DFT results

| compound | system | method | remark | net magnetic moment (spin only) in charge state +2 [Bohr magnetons] | shortest distance between Si atoms on opposite sides of the vacancy, charge state +2 [Å] |
|---|---|---|---|---|---|
| near-interface V_C at SiO2/4H-SiC(11-20) | site coordinated to 4 Si in the 4H-SiC layer, at a distance of 2.3 Å from interface 1 | DFT-HSE06 | one site in one model | 0.00 | 2.90 |